{"formula": "hexagonal Y2Ru3Si (yttrium ruthenium silicide)", "sg": "P6_3/mmc", "xc": "r2SCAN", "real dielectric function ε1(633 nm)": -0.89, "imaginary part of the dielectric function at 633 nm": 26}
{"formula": "tetragonal YIrPdSi2 (yttrium iridium palladium silicide)", "sg": "I-4m2", "xc": "HSE06", "theoretical electronic band gap [eV]": 0.00}
{"formula": "Y3Cu4Ga4", "sg": "Immm", "xc": "r2SCAN", "imaginary part of the interband dielectric function at 3 eV": 12, "imaginary part of the interband dielectric function at 5 eV": 9.3}
{"formula": "orthorhombic Rb2KPuO5 (rubidium potassium plutonium oxide)", "sg": "Immm", "xc": "r2SCAN", "volume [Å³/atom]": 19.2}